First-principles data

formula  space group  system  functional  remark  net magnetic moment [μB per atom]
CoBa2B2O6  C2/m, #12  (010) facet, 7.9-Å-thick slab  r²SCAN+rVV10  not the ground state  0.27
ErMn2Ge2  I4/mmm  (100) surface, 7.8 Å film  PBEsol  -  1.37